First-principles data

Calculations on Mg3Ag2P2S (P4/mmm) with PET-OMAD-S (machine-learned potential) yield an energy of formation of -0.52 eV per atom.